| formula | symmetry | functional | result | experiment |
|---|---|---|---|---|
| ScLiS2 | #5 | r2SCAN | volume 18 Å^3/atom | - |
| SnVK3As4 | #4 | r2SCAN | net magnetization 0.0 μ_B/atom | - |
| NiNa2O2 | #71 | r2SCAN+rVV10 | net magnetization 0.0 μ_B/atom | - |
| Bi2O3 | P-421c | r2SCAN+rVV10 | theoretical density 9.25 g/cm3; signed distance to the hull of all other phases (positive above) 13 meV/atom; atomization energy per atom 4.06 eV/atom | density = 9.14 g/cm³ (β, tetragonal); Bi2O3 (P21/c): cohesive energy = 1735.6 kJ/mol, or 3.5977 eV per atom (298 K, enthalpy of atomisation at 298.15 K) |
| CaNa2As | #216 | r2SCAN+rVV10 | volume 24 Å^3/atom | - |
| Ba2SnB2S6 | P-3 | HSE06 | calculated minimum vertical gap between the valence and conduction bands 1.81 eV | - |
| RhVO4 | P2/c | HSE06 | calculated minimum vertical gap between the valence and conduction bands 1.41 eV | - |
| Mg2CdP2 | P-4m2 | BEEF-vdW | calculated minimum vertical gap between the valence and conduction bands 1.23 eV | - |
| MgLiH3 | #161 | DD-r2SCANH | calculated band gap 6.5 eV | - |
| FeLi3P2 | #224 | PBE | volume 15 Å^3/atom | - |
| ordered Ge0.5Si0.5O2 | #152 | PBE | net magnetization 0.0 μ_B/atom | - |
| Os2VAl | Fm-3m | r2SCAN | theoretical density 14.12 g/cm3; atomization energy per atom 6.70 eV/atom; density of states at the Fermi energy 0.165 per eV per atom | - |